Computed values

Crystal	Space group	Method	Remark	Net magnetic moment [μB/atom]
Mg6 Ni1	P-1	DFT (r2SCAN)	-	0.00
ordered Zr0.875Ti0.125TaC2	P-1	DFT (r2SCAN)	-	0.00
Y6Al2N	Fm-3m	r2SCAN+rVV10	-	0.00
C1 Ta1 V1	P3m1	DFT (r2SCAN)	-	0.00
Rb2InGe4As7	Amm2	DFT (r2SCAN)	the magnetic order is undecided	0.03
HgCdOSe	Pca21	DFT (r2SCAN)	-	0.00
Ca1 Cu7 N16 P8	I-4	B3LYP	-	0.00
As1 Cu1 Ge1 Te1	R3m	hybrid DFT (HSE06)	-	0.00
Ca2 O4 Sn1	Pbam	hybrid DFT (HSE06)	-	0.00
Ga2 Hf1 Ru3	P-3m1	DFT (r2SCAN)	-	0.00
Na2Si2H	C2/c	DFT (r2SCAN)	-	0.00
ZnSnAsP	I212121	DFT (r2SCAN)	-	0.00